Simulation summary

r²SCAN+rVV10 predicts that Tl3SeAt [R-3m] has an electrons per atom (filled shells, Tl 6s) of 1.8, a band centre from the valence band top (filled shells, Tl 6s) of -4.83 eV, an electrons per atom (filled shells, Tl 6p) of 1.1, an electrons per atom (filled shells, Se 4p) of 4.5, a band centre from the valence band top (filled shells, Se 4p) of -2.01 eV and an electrons per atom (filled shells, At 6p) of 5.1.
r2SCAN gives CoNb4Si [#124] a plasma frequency of 2.60 eV, a rms Fermi velocity of 2.15 ×10⁵ m/s, a resistivity times mean free path of 17.2 ×10⁻¹⁶ Ω m², a lowest plasma frequency of 2.37 eV, a highest plasma frequency of 3.01 eV and a resistivity times mean free path along best axis of 13.4 ×10⁻¹⁶ Ω m².
r2SCAN gives Sm5Tl3 [#140] a net spin moment without 4f moments (with spin-orbit coupling) of 0.93 μB per formula unit.
r2SCAN predicts that BaRhSn [#12] has an elastic constant (C44) of 19.8 GPa, an elastic constant (C55) of 17.8 GPa, an elastic constant (C66) of 33.3 GPa, an elastic constant (C15) of 7.9 GPa, an elastic constant (C25) of 14.3 GPa and an elastic constant (C35) of -9.0 GPa.
r2SCAN predicts that Ir5Pt [P4/mmm] has a unscreened plasma energy of free electrons of 8.54 eV, a least unscreened plasma energy over polarisations of 7.76 eV, a plasmonic quality −ε1/ε2 at 633 nm of 0.74, a sunlight absorbed by an opaque piece of 20 %, a daylight through a 10 nm film of 10 % and a width of hyperbolic range of 0.00 eV.
r²SCAN+rVV10 shifted to the HSE06 gap predicts that C12H8ClNO2S2 [#2] has a refractive index at 589 nm (at 23° from a) of 1.83, a refractive index at 589 nm (at 29° from b) of 2.00 and a refractive index at 589 nm (at 8° from c) of 2.27.
r²SCAN+U predicts that BaO12Pu3Rb4 [#148] has a volume of 17.2 Å³/atom.
r²SCAN+rVV10 predicts that AlAs2LiRb2 [#72] has a nearest neighbours (Al–As) of 2.52 Å, a nearest neighbours (Li–As) of 2.73 Å and a nearest neighbours (Rb–As) of 3.45 Å.
r²SCAN+rVV10 gives Ag2GeS4Sr [#31] an energy above hull of 52 meV/atom, a cohesive energy of 3.92 eV/atom and a density of 4.46 g/cm³. Experimentally, Ag2GeS4Sr (tetragonal, I-42m) has a density of 4.688 g/cm³ (calculated from X-ray cell).
r2SCAN predicts that FeNi3Pt4 [#139] has a magnetisation of 0.85 T and a spin polarisation at Fermi level of -62 %.
HSE06 predicts that Ca3MgN6Pa2 [#12] has a calculated least direct gap of 2.40 eV, a calculated band gap with spin-orbit coupling of 2.18 eV and a calculated least direct gap with spin-orbit coupling of 2.30 eV.
r2SCAN gives Ag6AlGa5 [#12] an interband ε2 (3 eV) of 7.9 and an interband ε2 (5 eV) of 4.7.
r²SCAN+U predicts that Ba3MoNb2O9 [#164] has a log moment slope with log volume of 0.76 and a hydrostatic bulk modulus of 171 GPa.
r²SCAN+rVV10 predicts that YGeCl5 [C2/c] has an electrons per atom (filled shells, Y 4d) of 1.6, an electrons per atom (filled shells, Ge 4s) of 1.9, a band centre from the valence band top (filled shells, Ge 4s) of -5.54 eV, an electrons per atom (filled shells, Ge 4p) of 1.5, an electrons per atom (filled shells, Cl 3p) of 5.4 and a band centre from the valence band top (filled shells, Cl 3p) of -2.39 eV.
r²SCAN+rVV10 gives I5La4S [#12] a colour CIELAB (L*) of 55, a colour CIELAB (a*) of 7, a colour CIELAB (b*) of 21 and a colour CIELAB (C*) of 22.
r2SCAN predicts that GeInSr2 [#11] has a mean Bader charge (Sr) of 1.33 e, a mean Bader charge (In) of -1.05 e and a mean Bader charge (Ge) of -1.61 e.
r2SCAN predicts that La2MgP4Pt3 [#115] has a states at the Fermi level of 0.29 per eV per atom.
r2SCAN predicts that Cu2La4O [#139] has an elastic constant (C11) of 99.8 GPa, an elastic constant (C12) of 37.2 GPa, an elastic constant (C13) of 49.3 GPa, an elastic constant (C33) of 97.3 GPa, an elastic constant (C44) of 16.9 GPa and an elastic constant (C66) of 28.5 GPa.
r2SCAN gives AuGa2Mg2 [#12] an absorption of a small sphere in water (400 to 700 nm) of 12 μm²/μm³ and an absorption of a small sphere in water (700 to 1350 nm) of 3.8 μm²/μm³.
r²SCAN+rVV10 predicts that K3SbTb2Te6 [#12] has a volume of 35.1 Å³/atom.
r2SCAN gives B7WY3 [#63] an absorption of a small sphere in water (400 to 700 nm) of 13 μm²/μm³ and an absorption of a small sphere in water (700 to 1350 nm) of 6.5 μm²/μm³.
r2SCAN predicts that AgAs3O8 [#12] has an electrons per atom (filled shells, O 2p) of 4.8 and a band centre from the valence band top (filled shells, O 2p) of -4.11 eV.
r2SCAN predicts that CoGe4NiY2 [#38] has a states at the Fermi level per eV per atom of its element (Y 4d) of 0.51, a states at the Fermi level per eV per atom of its element (Co 3d) of 0.72, a states at the Fermi level per eV per atom of its element (Ni 3d) of 0.41, a states at the Fermi level per eV per atom of its element (Ge 4s) of 0.052 and a states at the Fermi level per eV per atom of its element (Ge 4p) of 0.24.
r²SCAN+rVV10 gives C12H10N4O6 [#15] a mean Bader basin volume (C) of 9.3 Å³, a mean Bader basin volume (H) of 5.8 Å³, a mean Bader basin volume (O) of 16.0 Å³ and a mean Bader basin volume (N) of 7.9 Å³.